We ran r²SCAN on the (100) surface of SrAs in Immm (13.7 Å film) and found that its surface energy γ is 0.7 J m⁻². When the (110) facet of orthorhombic SrNiIn4 in Cmcm (slab thickness = 8.6 Å) is calculated with PBEsol, the surface energy γ is 0.9 J m⁻². When the (001) facet of monoclinic Co5Pt2 in C2/m (slab thickness = 17.1 Å) is calculated with HSE06 (remark: doubtful: it includes the strain energy of another functional's geometry), the surface energy γ is 1.5 J m⁻². When the (11-20) facet of trigonal NiPt in P3m1 (slab thickness = 6.7 Å) is calculated with LDA (remark: doubtful: it includes the strain energy of another functional's geometry), the surface energy γ is 2.8 J m⁻². We ran r2SCAN+SOC on the (11-20) facet of rhombohedral Ag3Cu4 in R-3m (slab thickness = 6.8 Å) (remark: doubtful: it includes the strain energy of another functional's geometry) and found that its surface energy γ is 1.2 J m⁻². When the (110) facet of orthorhombic Ga3N2P in Cmc2_1 (slab thickness = 10.2 Å) is calculated with PBEsol, the surface energy γ is 1.1 J m⁻². We ran HSE06 on the (10-10) facet of trigonal Pd2Ga2Al in P-3m1 (slab thickness = 11.0 Å) (remark: doubtful: it includes the strain energy of another functional's geometry) and found that its surface energy γ is 1.6 J m⁻². When the (10-10) surface of CuIn in P6/mmm (6.1 Å film) is calculated with BEEF-vdW (remark: doubtful: it includes the strain energy of another functional's geometry), the surface energy γ is 0.8 J m⁻². When the (11-20) surface of V2GaC in R3m (4.3 Å film) is calculated with MACE-MPA-0 (machine-learned potential), the surface energy γ is 2.6 J m⁻². When the (010) facet of orthorhombic NiCu5 in Amm2 (slab thickness = 3.8 Å) is calculated with vdW-DF2 (remark: doubtful: it includes the strain energy of another functional's geometry), the surface energy γ is 1.1 J m⁻². When the (101) facet of tetragonal Ti3MoCu2 in P4/mmm (slab thickness = 11.8 Å) is calculated with PET-OMAD-S (machine-learned potential), the surface energy γ is 2.3 J m⁻². When the (100) facet of tetragonal SrMgHfPt2 in I-4m2 (slab thickness = 8.7 Å) is calculated with r2SCAN+SOC (remark: doubtful: it includes the strain energy of another functional's geometry), the surface energy γ is 1.2 J m⁻².